* In-Zn-O in the amorphous phase (In:Zn at. ratio 5:1), In atom (bonded to 6 O at 2.09 to 2.38 Å), sample 6, generated by quenching, no defect introduced: r2SCAN with semicore states (remark: such values missed their lab check, which had only other elements; a learned potential made the glass) indium-115 quadrupolar coupling C_Q 307 MHz
* amorphous In-Ga-Zn oxide (In:Ga:Zn = 1:4:1), In atom (bonded to 6 O; 3.61 Å from the defect) at an O vacancy with one H 3.1 Å away (charge -1; as H on metal; the missing O was bonded to 3 Ga; the metals nearest to the vacant site are Ga at 1.6 Å, Ga at 2.3 Å, Ga at 2.6 Å, Ga at 3.0 Å and Zn at 3.2 Å): r2SCAN meta-GGA (remark: such values missed their lab check, which had only other elements; a learned potential made the glass; it may ionize in a larger cell; metals trap two of the electrons, and in HSE06 such forms are almost never as stable as charge +1; includes a lasting rearrangement of the glass; the sign means little, as η is near 1) indium-115 quadrupolar coupling C_Q -135 MHz, asymmetry parameter η of the electric field gradient tensor 0.93
* a-InGaZnO (In:Ga:Zn = 4:1:1), In atom (bonded to 5 O; 3.75 Å from the defect) at an O vacancy (charge 0; the missing O was bonded to 4 In; nearest metals In at 2.0 Å, In at 2.1 Å, In at 2.5 Å, In at 2.7 Å and Ga at 3.4 Å): LAK on r2SCAN geometries (remark: such values missed their lab check, which had only other elements; a learned potential made the glass) indium-115 quadrupolar coupling C_Q -228 MHz
* In-Zn-O in the amorphous phase (In:Zn at. ratio 1:1), In atom (bonded to 6 O; 3.56 Å from the defect) at interstitial H (charge -1; as a hydroxyl; nearest metals Zn at 2.4 Å, Zn at 2.5 Å, Zn at 2.6 Å, Zn at 2.8 Å and In at 3.3 Å): HSE06 on r2SCAN geometries (remark: such values missed their lab check, which had only other elements; a learned potential made the glass; it may ionize in a larger cell; metals trap two of the electrons, and in HSE06 such forms are almost never as stable as charge +1; the sign means little, as η is near 1) indium-115 quadrupolar coupling C_Q -218 MHz
* In-Ga-O in the amorphous phase (In:Ga at. ratio 2:1), In atom (bonded to 7 O; 3.79 Å from the defect) at an O vacancy holding two H (charge 0; as two H on metals; the missing O was bonded to 2 In and 2 Ga; nearest metals In at 1.9 Å, Ga at 2.1 Å, In at 2.1 Å, Ga at 2.9 Å and Ga at 3.4 Å): HSE06 on r2SCAN geometries (remark: such values missed their lab check, which had only other elements; a learned potential made the glass; includes a lasting rearrangement of the glass) indium-115 quadrupolar coupling C_Q -214 MHz
* amorphous In-Ga oxide (In:Ga = 3:1), In atom (bonded to 4 O at 2.02 to 2.10 Å), defect-free, quenched sample 7: LAK on r2SCAN geometries (remark: such values missed their lab check, which had only other elements; a learned potential made the glass) indium-115 quadrupolar coupling C_Q 162 MHz
* In-Zn-O in the amorphous phase (In:Zn at. ratio 1:2), In atom (bonded to 6 O at 2.10 to 2.34 Å), sample 5, generated by quenching, no defect introduced: LAK on r2SCAN geometries (remark: such values missed their lab check, which had only other elements; a learned potential made the glass) indium-115 quadrupolar coupling C_Q 186 MHz
* a-InGaZnO (In:Ga:Zn = 3:2:1), In atom (with a share of the trapped electrons; neighbours O at 2.11, 2.11, 2.21, 2.45 and 2.50 Å; nearest metal Ga at 3.05 Å; 3.49 Å from the defect) at interstitial H (charge -1; as a hydroxyl; nearest metals Ga at 2.5 Å, In at 2.7 Å, In at 2.9 Å, In at 2.9 Å and In at 3.0 Å): HSE06 on r2SCAN geometries (remark: such values missed their lab check, which had only other elements; a learned potential made the glass; it may ionize in a larger cell; metals trap two of the electrons, and in HSE06 such forms are almost never as stable as charge +1; includes a lasting rearrangement of the glass) indium-115 quadrupolar coupling C_Q -221 MHz, asymmetry parameter η of the electric field gradient tensor 0.55
* a-InGaZnO (In:Ga:Zn = 3:1:1), In atom (neighbours O at 2.05, 2.12, 2.14, 2.17, 2.23 and 2.63 Å; nearest metal In at 3.13 Å; 2.89 Å from the defect) at interstitial H (charge +1; as a hydroxyl; nearest metals In at 2.3 Å, In at 2.6 Å, In at 2.7 Å, In at 2.9 Å and In at 3.3 Å): LAK on r2SCAN geometries (remark: such values missed their lab check, which had only other elements; a learned potential made the glass; includes a lasting rearrangement of the glass) indium-115 quadrupolar coupling C_Q 208 MHz, asymmetry parameter η of the electric field gradient tensor 0.69
* a-InGaZnO (In:Ga:Zn = 10:1:1), In atom (bonded to 4 O; 3.30 Å from the defect) at interstitial H (charge -1; as H on metal; nearest metals In at 1.9 Å, In at 2.1 Å, Ga at 2.3 Å, Ga at 2.6 Å and In at 2.8 Å): r2SCAN meta-GGA (remark: such values missed their lab check, which had only other elements; a learned potential made the glass; usually not the lowest form at this charge) indium-115 quadrupolar coupling C_Q -255 MHz, asymmetry parameter η of the electric field gradient tensor 0.40
* amorphous In-Ga oxide (In:Ga = 1:2), In atom (bonded to 5 O; 2.81 Å from the defect) at interstitial H (charge -1; as a hydroxyl; nearest metals Ga at 2.5 Å, Ga at 2.5 Å, Ga at 2.5 Å, Ga at 2.6 Å and In at 2.8 Å): r2SCAN meta-GGA (remark: such values missed their lab check, which had only other elements; a learned potential made the glass; metals trap two of the electrons, and in HSE06 such forms are almost never as stable as charge +1; includes a lasting rearrangement of the glass; the sign means little, as η is near 1) indium-115 quadrupolar coupling C_Q 299 MHz, asymmetry parameter η of the electric field gradient tensor 0.94
* amorphous In-Zn oxide (In:Zn = 2:1), In atom (bonded to 5 O and 1 H; to 5 O without the defect; 1.92 Å from the defect) at interstitial H (charge -1; as H on metal; nearest metals In at 1.8 Å, In at 1.9 Å, Zn at 2.9 Å, In at 3.0 Å and In at 3.2 Å): LAK on r2SCAN geometries (remark: such values missed their lab check, which had only other elements; a learned potential made the glass; usually not the lowest form at this charge) indium-115 quadrupolar coupling C_Q -118 MHz
* amorphous form of In₂O₃, In atom (bonded to 6 O; 3.21 Å from the defect) at an O vacancy holding two H (charge 0; as two H on metals; the missing O was bonded to 3 In; nearest metals In at 2.2 Å, In at 2.3 Å, In at 2.4 Å, In at 3.2 Å and In at 3.2 Å): LAK on r2SCAN geometries (remark: such values missed their lab check, which had only other elements; a learned potential made the glass) indium-115 quadrupolar coupling C_Q 117 MHz
* amorphous form of InGaZnO₄, In atom (bonded to 6 O; 3.89 Å from the defect) at an O vacancy holding one H (charge -1; as H on metal; the missing O was bonded to 2 In and 2 Zn; nearest metals Zn at 1.8 Å, Zn at 2.0 Å, In at 2.1 Å, In at 2.6 Å and Zn at 3.8 Å): LAK on r2SCAN geometries (remark: such values missed their lab check, which had only other elements; a learned potential made the glass; it may ionize in a larger cell; metals trap two of the electrons, and in HSE06 such forms are almost never as stable as charge +1) indium-115 quadrupolar coupling C_Q 283 MHz
* In-Ga-O in the amorphous phase (In:Ga at. ratio 1:1), In atom (bonded to 5 O; 3.58 Å from the defect) at an O vacancy holding two H (charge +2; as one H on metal and a hydroxyl; the missing O was bonded to 3 Ga; nearest metals Ga at 1.9 Å, Ga at 2.0 Å, Ga at 2.4 Å, In at 3.3 Å and Ga at 3.3 Å): HSE06 on r2SCAN geometries (remark: such values missed their lab check, which had only other elements; a learned potential made the glass; the sign means little, as η is near 1) indium-115 quadrupolar coupling C_Q -383 MHz
* a-InGaZnO (In:Ga:Zn = 2:3:1), In atom (bonded to 5 O; to 6 O without the defect; 2.35 Å from the defect) at an O vacancy holding one H (charge -1; as H on metal; the missing O was bonded to 3 In and 1 Ga; nearest metals Ga at 2.0 Å, In at 2.3 Å, In at 2.3 Å, In at 2.4 Å and Ga at 2.8 Å): LAK on r2SCAN geometries (remark: such values missed their lab check, which had only other elements; a learned potential made the glass; it may ionize in a larger cell; metals trap two of the electrons, and in HSE06 such forms are almost never as stable as charge +1; includes a lasting rearrangement of the glass) indium-115 quadrupolar coupling C_Q -319 MHz
* a-InGaZnO (In:Ga:Zn = 2:1:3), In atom (bonded to 6 O; 2.82 Å from the defect) at interstitial H (charge -1; as a hydroxyl; nearest metals Zn at 2.6 Å, Zn at 2.6 Å, In at 2.6 Å, In at 2.8 Å and In at 2.8 Å): HSE06 on r2SCAN geometries (remark: such values missed their lab check, which had only other elements; a learned potential made the glass; it may ionize in a larger cell; metals trap two of the electrons, and in HSE06 such forms are almost never as stable as charge +1; includes a lasting rearrangement of the glass) indium-115 quadrupolar coupling C_Q 219 MHz
* a-InGaZnO (In:Ga:Zn = 2:1:1), In atom (bonded to 6 O; 3.85 Å from the defect) at an O vacancy with one H 2.6 Å away (charge -1; as H on metal; the missing O was bonded to 2 In and 2 Zn; the metals nearest to the vacant site are Zn at 1.6 Å, In at 1.9 Å, In at 2.1 Å, Zn at 2.5 Å and Zn at 3.5 Å): LAK on r2SCAN geometries (remark: such values missed their lab check, which had only other elements; a learned potential made the glass; metals trap two of the electrons, and in HSE06 such forms are almost never as stable as charge +1) indium-115 quadrupolar coupling C_Q -88 MHz
* a-InGaZnO (In:Ga:Zn = 1:1:2), In atom (bonded to 4 O and 1 H; to 4 O without the defect; 2.21 Å from the defect) at interstitial H (charge -1; as H on metal; nearest metals Ga at 1.6 Å, In at 2.2 Å, Zn at 2.6 Å, Zn at 2.7 Å and Ga at 3.6 Å): r2SCAN meta-GGA (remark: such values missed their lab check, which had only other elements; a learned potential made the glass; usually not the lowest form at this charge; includes a lasting rearrangement of the glass) indium-115 quadrupolar coupling C_Q 242 MHz, asymmetry parameter η of the electric field gradient tensor 0.88